{"formula": "Rh4AgLi", "sg": "Pmmm, #47", "case": "[010]–[001] shear strain: +2.4%", "xc": "DFT (PBEsol)", "lowest optical phonon at the zone centre (negative if imaginary) [cm⁻¹]": 76.96}
{"formula": "Mg3Hg3S4Se2", "sg": "P3m1, #156", "case": "lattice parameters set to Cd3Hg3S4Se2 values", "xc": "PET-OMAD-S+D3(BJ) (machine-learned potential)", "lowest optical phonon at the zone centre (negative if imaginary) [cm⁻¹]": 18.84}
{"formula": "Zr2Ti2AsSb", "sg": "I4mm, #107", "xc": "DFT (r2SCAN)", "lowest optical phonon at the zone centre (negative if imaginary) [cm⁻¹]": 98.57}
{"formula": "InGa2P2Sb", "sg": "Imm2, #44", "case": "uniaxially strained by -2.25% along [010], zero transverse strain", "xc": "hybrid DFT (HSE06)", "lowest optical phonon at the zone centre (negative if imaginary) [cm⁻¹]": 51.65}
{"formula": "CsNaCd2As2", "sg": "P-3m1", "xc": "DFT (PBEsol)", "lowest optical phonon at the zone centre (negative if imaginary) [cm⁻¹]": 48.90}
{"formula": "ZrSnO4", "sg": "Cmmm, #65", "case": "at 4 GPa", "xc": "PET-OMAD-S (machine-learned potential)", "lowest optical phonon at the zone centre (negative if imaginary) [cm⁻¹]": -30.01}
{"formula": "Ni2Si3", "sg": "P6_3/mmc, #194", "xc": "AM05", "lowest optical phonon at the zone centre (negative if imaginary) [cm⁻¹]": 104.5}
{"formula": "HfS3", "sg": "P21/m", "case": "+3% uniaxial strain along [100]", "xc": "HSE06+D3", "lowest optical phonon at the zone centre (negative if imaginary) [cm⁻¹]": 63.16}
{"formula": "MgYAuGa", "sg": "F-43m, #216", "case": "+1% [110] uniaxial strain", "xc": "DFT (r2SCAN)", "lowest optical phonon at the zone centre (negative if imaginary) [cm⁻¹]": 80.80}
{"formula": "beta-CuCNS", "sg": "P6_3mc, #186", "case": "under biaxial strain of +1% in the (10-10) plane", "xc": "DFT (PBEsol)", "lowest optical phonon at the zone centre (negative if imaginary) [cm⁻¹]": 34.14, "mean electronic relative permittivity": 5.022, "long-wavelength refractive index (mean over directions)": 2.241}
{"formula": "TaNiGa", "sg": "I4mm", "xc": "MACE-MPA-0 (machine-learned potential)", "lowest optical phonon at the zone centre (negative if imaginary) [cm⁻¹]": 123.1}
{"formula": "3R-niobium disulfide", "case": "[11-20]–[1-100] shear strain: +2.25%", "xc": "GFN1-xTB (tight binding)", "lowest optical phonon at the zone centre (negative if imaginary) [cm⁻¹]": 153.0}
{"formula": "KBeN", "sg": "Cmce", "xc": "PET-OMat-S (machine-learned potential)", "remark": "doubtful: it relaxed to a cell whose proportions differ from the given one's by over 8%", "lowest optical phonon at the zone centre (negative if imaginary) [cm⁻¹]": 33.56}
{"formula": "SnHfSiGeO7", "sg": "P1, #1", "xc": "hybrid DFT (HSE06)", "lowest optical phonon at the zone centre (negative if imaginary) [cm⁻¹]": 60.89}
{"formula": "LaAu2Cu2", "sg": "I4/mmm, #139", "xc": "DFT (PBEsol)", "lowest optical phonon at the zone centre (negative if imaginary) [cm⁻¹]": 47.33}
{"formula": "B2PAs", "sg": "P-4m2, #115", "xc": "SOGGA11", "lowest optical phonon at the zone centre (negative if imaginary) [cm⁻¹]": 232.9}